{"compound": "ZnS(110) (F-43m) on Al2O3(100) (C2/m), lattice match 2", "method": "r²SCAN+rVV10 with HSE06 band edges", "VBO (ZnS relative to Al2O3) [eV]": 1.27, "CBO (ZnS relative to Al2O3) [eV]": -1.96}
{"compound": "Fm-3m CaF2(110) on R-3c LaAlO3(11-20), fit 2", "method": "r²SCAN+rVV10 with HSE06 band edges", "VBO (CaF2 relative to LaAlO3) [eV]": -2.79, "CBO (CaF2 relative to LaAlO3) [eV]": 1.46}
{"compound": "CdBr2(0001) (P6_3mc) [4H polytype] on PbTi3O7(001) (P2_1/m)", "method": "r²SCAN+rVV10 with HSE06 band edges", "VBO (CdBr2 relative to PbTi3O7) [eV]": -1.16, "CBO (CdBr2 relative to PbTi3O7) [eV]": -0.564}
{"compound": "BN(110) (F-43m) on CdSe(11-20) (P6_3mc)", "method": "r²SCAN+rVV10 with HSE06 band edges", "VBO (BN relative to CdSe) [eV]": -1.40, "CBO (BN relative to CdSe) [eV]": 2.94}
{"compound": "LiBr(110) (Fm-3m) on CuAlSe2(110) (I-42d)", "method": "r²SCAN+rVV10 with HSE06 band edges", "VBO (LiBr relative to CuAlSe2) [eV]": -2.41, "CBO (LiBr relative to CuAlSe2) [eV]": 1.41}
{"compound": "P63mc ZnO(0001)A on P-3m1 ZrSe2(0001)", "method": "r²SCAN+rVV10 with HSE06 band edges", "VBO (ZnO relative to ZrSe2) [eV]": -1.89, "CBO (ZnO relative to ZrSe2) [eV]": -0.215}
{"compound": "TaBO4(100) (I4_1/amd) on NbBO4(100) (I4_1/amd)", "method": "r²SCAN+rVV10 with HSE06 band edges", "VBO (TaBO4 relative to NbBO4) [eV]": -0.124, "CBO (TaBO4 relative to NbBO4) [eV]": 0.865}
{"compound": "I41/amd TiO2(101) on Cmm2 V2MoO8(010), fit 2", "method": "r²SCAN+rVV10 with HSE06 band edges", "VBO (TiO2 relative to V2MoO8) [eV]": -0.532, "CBO (TiO2 relative to V2MoO8) [eV]": 1.11}
{"compound": "LaOBr(001) (P4/nmm) on IrP3(100) (Im-3)", "method": "r²SCAN+rVV10 with HSE06 band edges", "VBO (LaOBr relative to IrP3) [eV]": -2.68, "CBO (LaOBr relative to IrP3) [eV]": 1.65}
{"compound": "AlN(10-10) (P6_3mc) on CuBS2(103) (I-42d), lattice match 2", "method": "r²SCAN+rVV10 with HSE06 band edges", "VBO (AlN relative to CuBS2) [eV]": -0.839, "CBO (AlN relative to CuBS2) [eV]": 2.07}
{"compound": "P42/mnm MgF2(110) on Pm-3m KMgF3(100)", "method": "r²SCAN+rVV10 with HSE06 band edges", "VBO (MgF2 relative to KMgF3) [eV]": -0.288, "CBO (MgF2 relative to KMgF3) [eV]": -0.454}
{"compound": "R-3c Al2O3(01-12) on R-3m B(01-12)", "method": "r²SCAN+rVV10 with HSE06 band edges", "VBO (Al2O3 relative to B) [eV]": -4.79, "CBO (Al2O3 relative to B) [eV]": 1.35}